compound, case, functional, remark, result
bare monoclinic HfO2(001), "ordered monolayer of the carboxylic acid C3H6O2 (R-COOH → RCOO* + H*, R = ethyl, H* on a surface anion), 2.53 molecules per nm², 2 per cell", BEEF-vdW on rev-vdW-DF2 geometries, not checked against measurements; includes a rearrangement of the surface, "reaction energy per molecule (from the uncoated surface and the gas, negative if favourable) -2.20 eV"
bare rutile TiO2(110), "ordered monolayer of the phosphonic acid C8H19O3P (R-PO(OH)2 → RPO3H* + H*, R = octyl, H* on a surface anion), 5.23 molecules per nm², 2 per cell", r2SCAN+rVV10 on rev-vdW-DF2 geometries, "not checked against measurements; sensitive to the slab's thickness; not every molecule is bonded to the surface; protons moved, so the layer isn't quite the equation's product", "reaction energy per molecule (from the uncoated surface and the gas, negative if favourable) -2.67 eV"
clean copper (111) surface, "ordered monolayer of the phosphonic acid C6H2F5O3P (R-PO(OH)2 → RPO3H* + ½ H2, R = pentafluorophenyl), coverage 3.04 molecules nm⁻², 1 per surface cell", BEEF-vdW on rev-vdW-DF2 geometries, not checked against measurements, "reaction energy per molecule (from the uncoated surface and the gas, negative if favourable) -1.26 eV; work function of the uncoated surface 4.97 eV"
bare α-Al2O3(0001) slab, "ordered monolayer of C6H6O (R-OH → RO* + H*, R = phenyl, H* on a surface anion), coverage 5.11 molecules nm⁻², 2 per surface cell", BEEF-vdW on rev-vdW-DF2 geometries, not checked against measurements, "reaction energy per molecule (from the uncoated surface and the gas, negative if favourable) -1.70 eV"
clean molybdenum (110) surface, "ordered monolayer of the phosphonic acid C11H25O3P (R-PO(OH)2 → RPO3H* + ½ H2, R = undecyl), coverage 4.09 molecules nm⁻², 2 per surface cell", r2SCAN+rVV10 on rev-vdW-DF2 geometries, not checked against measurements, "reaction energy per molecule (from the uncoated surface and the gas, negative if favourable) -3.81 eV; work function of the uncoated surface 4.77 eV"
clean tungsten (110) surface, "ordered monolayer of the alcohol C4H10O (R-OH → RO* + ½ H2, R = butyl), coverage 3.54 molecules nm⁻², 1 per surface cell", r2SCAN+rVV10 on rev-vdW-DF2 geometries, not checked against measurements, "reaction energy per molecule (from the uncoated surface and the gas, negative if favourable) -1.99 eV; work function of the uncoated surface 5.02 eV"
bare Ru(0001), "ordered monolayer of the alkyne C14H26 (R-C≡CH → RCC* + ½ H2, R = dodecyl), 3.97 molecules per nm², 1 per cell", r2SCAN+rVV10 on rev-vdW-DF2 geometries, not checked against measurements, "reaction energy per molecule (from the uncoated surface and the gas, negative if favourable) -3.77 eV; work function of the uncoated surface 5.16 eV"